Computed values

compound  system  functional  remark  barrier height from the separately adsorbed reactants [eV]
the reaction Mo(N(CH3)2)3(NH2)* + H* → Mo(N(CH3)2)2(NH2)* + HN(CH3)2* on Mo/N-terminated β-Mo2N(001)  -  rev-vdW-DF2  this method missed its lab check; the saddle is only one stage's, and another may be higher; DFT didn't follow the whole path  1.78
surface reaction C5H5* + O* → cyclo[CCHCHCHCH]* + OH* over Pt(111)  -  optB88-vdW//rev-vdW-DF2  the same calculation in rev-vdW-DF2 missed its lab check  1.70
surface reaction MoO₂I₂(ads) + H(ads) → MoO₂I(ads) + HI(ads) on Mo(321) bearing 10.8 preadsorbed H per nm²  cell cross-section 1.11 nm^2  rev-vdW-DF2  this method missed its lab check on clean surfaces' barriers; the layer rearranges into a higher form than its reference, and a lower one may exist; it may split as it lands; the path's real top is probably higher; only an estimate, as no saddle converged  2.21
Ti(CH₃)Cl₃* + AlH₃* → Ti(CH₃)Cl₂* + AlH₃Cl* on Al₃Ti(110) (Al termination)  -  RPBE//rev-vdW-DF2  -  0.81
the reaction Al(CH3CH(CH2)CH3)3Cl* + ZrCpCl2* → Al(CH3CH(CH2)CH3)2Cl* + Zr(CH3CH(CH2)CH3)CpCl2* on Al-terminated D023-ZrAl3(110)  -  RPBE//rev-vdW-DF2  -  2.02
surface reaction Al(CH₃CH(CH₂)CH₃)(ads) + H(ads) → Al(ads) + CH₃CH(CH₃)CH₃(ads) on RuAl(110) with Al/Ru termination  -  rev-vdW-DF2  this method missed its lab check  1.70
the reaction Ir(EtCp)(chd)* + O* → Ir(cyclo[CH2CHCHCHCHCH])(EtCp)* + OH* on Ir(111) precovered with 5.0 O per nm²  1.61 nm² cell, chd: 1,3-cyclohexadiene  RPBE//rev-vdW-DF2  an adsorbed state may be short-lived  1.02
surface reaction HCl(ads) + O(ads) → OH(ads) + Cl(ads) on Si-terminated PtSi(011) (b < a < c setting)  -  RPBE//rev-vdW-DF2  the surface itself rearranges  0.37